Computed values

## monoclinic hafnium oxide, Ni at an interstitial site, charge +3, spin 1/2, about C1 symmetry, nucleus: O with 4 Hf at 2.15 to 2.27 Å, 2.62 Å from the atom with the most spin
DD-PBE0 on HSE06 geometries results
¹⁷O A_iso: -15.6 MHz
¹⁷O axial hyperfine parameter b with A∥ = a + 2b: -9.35 MHz
¹⁷O quadrupole coupling constant: -1.93 MHz
atomic spin population (Voronoi partitioning): 0.052 electrons

## HCO on Mo(110)
rev-vdW-DF2 results
net charge of the adsorbed species by Bader analysis: -1.18 e
ΔWF on adsorption, 1.12 nm² per adsorbate: -0.06 eV
largest harmonic frequency of the adsorbed species: 2935 cm^-1